Calculations on wurtzite Al0.67Sc0.33N with Mg on 2.08% of the cation sites and Ti on 2.08% of the cation sites (stress-free, one quasi-random Al30Sc16TiMgN48 cell) with HSE06 hybrid DFT yield an ε11^S (static, ⊥ c) of 9.38 and a κ33 (static, fixed strain) of 13.25.
With r2SCAN+rVV10, we obtain for AlN (wurtzite), Sr content 12.5% and Zr content 12.5% of cation sites (0 GPa, Al36Sr6Zr6N48 quasirandom supercell, single configuration) an ε11^S (static, ⊥ c) of 10.34 and a κ33 (static, fixed strain) of 12.26.